[rev-vdW-DF2] reaction RuO(cymene)* → Ru(cymene)* + O* on Ru(10-15) precovered with 8.9 O per nm², 1.69 nm² cell, cymene: p-cymene (remark: the layer has a lower arrangement that the search missed; the search may have missed a lower arrangement of the layer): length of the breaking Ru-O bond in the transition state = 2.39 angstrom, absolute value of the transition-state imaginary frequency, frozen slab = 43 1/cm, transition-state net Bader charge of the adsorbate = -0.02 e, ΔZPE‡ (forward) = 0.00 eV